First-principles data

BaLaNi2Bi2 (P-3m1) by PBEsol => lowest zone-center optical phonon frequency (negative if imaginary) 19.65 cm-1
monoclinic InSbS3 (C2/m), under biaxial strain of +1% in the (100) plane, other dimensions fixed by r²SCAN+D3(BJ) => lowest zone-center optical phonon frequency (negative if imaginary) -38.46 cm-1
theta-aluminum oxide (C2/m), +2% isotropic strain within the (001) plane by r2SCAN => lowest zone-center optical phonon frequency (negative if imaginary) 196.6 cm-1, direction-averaged optical dielectric constant 2.985, static refractive index n(0) averaged over directions 1.728; vs experimental value: unstrained Al2O3 (phase not stated): electronic permittivity 3.13; unstrained Al2O3 (sapphire, R-3c): refractive index 1.755 (at 1000 nm)
InAlPAs (R3m) by r2SCAN => lowest zone-center optical phonon frequency (negative if imaginary) 48.67 cm-1
orthorhombic Nb4AsP3 (Pmm2) by HSE06 => lowest zone-center optical phonon frequency (negative if imaginary) 90.20 cm-1
tetragonal BeZnGeTe4 (I-4) by PBEsol => lowest zone-center optical phonon frequency (negative if imaginary) 59.59 cm-1
trigonal Pt2CuAl3 (P-3m1) by MACE-MPA-0 (machine-learned potential) => lowest zone-center optical phonon frequency (negative if imaginary) 48.05 cm-1
trigonal SnGe (P-3m1), at p = 1 GPa by optB88-vdW => lowest zone-center optical phonon frequency (negative if imaginary) 33.88 cm-1
Sc3PdN (I4/mcm) by PBEsol => lowest zone-center optical phonon frequency (negative if imaginary) -32.56 cm-1
Ba2LaTaO6 (R-3), +1.6% uniaxial strain along [1-100] by HSE06 (remark: doubtful: the cells may differ in a second way, such as a distortion that only some of them made, so their differences needn't come from the stated change) => lowest zone-center optical phonon frequency (negative if imaginary) 65.57 cm-1
SrLaAu2P2 (P-3m1), on the lattice of SrLaPt2P2 by PBEsol => lowest zone-center optical phonon frequency (negative if imaginary) 51.60 cm-1
B19 TiPd (Pmma), +2.4% biaxial strain in the (100) plane by r2SCAN => lowest zone-center optical phonon frequency (negative if imaginary) 70.92 cm-1
orthorhombic Sc2AlN3 (Immm), at p = 10 GPa by PBEsol => lowest zone-center optical phonon frequency (negative if imaginary) 193.8 cm-1, lattice thermal conductivity at 300 K, averaged over x, y and z 23.00 W m-1 K-1, κl,avg (300 K, no isotope scattering) 23.01 W m-1 K-1
monoclinic YScAu4 (C2/m) by HSE06 => lowest zone-center optical phonon frequency (negative if imaginary) 65.29 cm-1
tetragonal LaFe2C2 (I4/mmm), +1.5% isotropic strain within the (001) plane by PBEsol => lowest zone-center optical phonon frequency (negative if imaginary) 102.1 cm-1
hexagonal Zn2Sb (P63/mmc) by LDA => lowest zone-center optical phonon frequency (negative if imaginary) 35.98 cm-1